First-principles data

crystal, symmetry, functional, ΔHf [eV atom⁻¹]
Hf-Ir-Pt compound HfIrPt, Pnma, r²SCAN, -0.98
ordered K₀.₄Na₀.₆N₃, C2/m, r²SCAN+rVV10, -0.17